Simulation summary

r2SCAN+rVV10 predicts that the reaction O-H* + Ni(dmap)2 → O-Ni(dmap)* + Hdmap (first ligand exchange; dmap = 1-dimethylamino-2-propoxo) on hydroxylated α-cristobalite SiO2(101) with 4.9 single silanols per nm² (lateral cell area of 1.63 nm²) has a transition-state interatomic distance of the H–O bond made in the reaction of 1.28 angstrom, a transition-state interatomic distance of the Ni–O bond made in the reaction of 2.13 angstrom, a d(O–H) at the TS (bond cleaved) of 1.13 angstrom, a d(Ni–O) at the TS (bond cleaved) of 2.06 angstrom, a d(Ni–N) at the TS (bond cleaved) of 2.06 angstrom and a minimum possible magnitude of the imaginary frequency at the saddle point of 149 cm^-1.

r2SCAN+rVV10 gives the reaction OH* + MeOH → OMe* + H2O (surface group's replacement) on hydroxylated hexagonal La2O3(0001), with 10.0 OH per nm² (1.20 nm² cell) (remark: the saddle covers only part of the step) a transition-state interatomic distance of the H–O bond made in the reaction of 0.99 angstrom, a transition-state interatomic distance of the La–O bond made in the reaction of 2.44 angstrom, a d(O–H) at the TS (bond cleaved) of 1.68 angstrom, a transition-state interatomic distance of the La–O bond broken in the reaction, smaller of two values of 2.74 angstrom, a R(La-O) in the transition-state geometry, longer of the two bonds broken of 4.82 angstrom and a minimum possible magnitude of the imaginary frequency at the saddle point of 45 cm^-1.

r2SCAN+rVV10 gives the reaction O-Si(OEt)3* + H2O → O-Si(OH)(OEt)2* + EtOH (co-reactant's ligand exchange; following O-H* + Si(OEt)4 → O-Si(OEt)3* + EtOH; the grafted Si is bonded to two O of the surface) on hydroxylated monoclinic HfO2(-111), with 2.3 terminal OH and 2.3 bridging OH per nm² (1.31 nm² cell) a transition-state interatomic distance of the H–O bond made in the reaction of 1.24 angstrom, a transition-state interatomic distance of the Si–O bond made in the reaction of 1.83 angstrom, a d(O–H) at the TS (bond cleaved) of 1.16 angstrom, a d(Si–O) at the TS (bond cleaved) of 2.86 angstrom, a d(Hf–O) at the TS (bond cleaved) of 2.13 angstrom and a minimum possible magnitude of the imaginary frequency at the saddle point of 199 cm^-1.

r2SCAN+rVV10 predicts that the reaction N2H4 → NHNH2* + H* (dissociative adsorption) on bare wurtzite ZnO(10-10) (1.34 nm² cell) has a transition-state interatomic distance of the H–O bond made in the reaction of 1.23 angstrom, a transition-state interatomic distance of the N–Zn bond made in the reaction of 2.01 angstrom, a d(H–N) at the TS (bond cleaved) of 1.31 angstrom and a minimum possible magnitude of the imaginary frequency at the saddle point of 1135 cm^-1.